First-principles data

At the optB88-vdW level, Mg substituting for As in famatinite-type Cu3AsSe4 (substituted fraction x = 1/4) shows a DOS within ~0.4 eV of EF of 0.506 states/eV per atom.

At the r²SCAN level, monoclinic PbSnSSe(010) [Cm] (t_film = 10.6 Å) shows a specific surface energy of 0.39 J/m2.

According to MGGAC, a neutral La vacancy defect in orthorhombic La2Pt3IrSn4 [C222] (30-site supercell) has a DOS within ~0.4 eV of EF of 0.533 states/eV per atom.

At the HSE12s level, a neutral Ca vacancy defect in tetragonal Ca2Zn7Al [P-4m2] (30-site supercell) shows a DOS within ~0.4 eV of EF of 0.441 states/eV per atom.

At the SevenNet-0 (machine-learned potential) level, tetragonal SrRh2SiAs [I4mm] (remark: without LO-TO splitting) shows a highest-frequency Γ mode without LO–TO splitting of 298 1/cm.

At the r²SCAN level, a neutral F vacancy (5-fold site) in Cs2AgF5 [P4/mmm] (32-atom cell) shows a calculated maximum bandgap in the neighbourhood of the Fermi energy of 3.047 eV.

At the GGA-PBEsol level, orthorhombic Rb2PtAs2(100) [Cmcm] (t_film = 13.2 Å) shows a calculated Eg of 0.00 eV.

According to mBEEF, Li substituting for Ag in tetragonal Ca4MgAg [P4/mmm] (substituted fraction x = 1/4) has a DOS within ~0.4 eV of EF of 0.856 states/eV per atom.